| Formula | System | Method | Distance between the Ir and F atoms whose bond is broken in the reaction [Å] | MBO(Ir–F) for the bond broken during the reaction | Distance between the H and I atoms whose bond is broken in the reaction [Å] | MBO(H–I) for the bond broken during the reaction | Ir–I distance (bond formed in the reaction) [Å] | Iridium-iodine bond order from Mayer analysis for the bond that the reaction forms |
|---|---|---|---|---|---|---|---|---|
| gas-phase adduct of IrF6 with HI preceding protonolysis to IrF5I and HF | quartet spin state | ωB97X-D3(BJ) | 1.96 | 0.53 | 1.62 | 0.96 | 3.58 | 0.04 |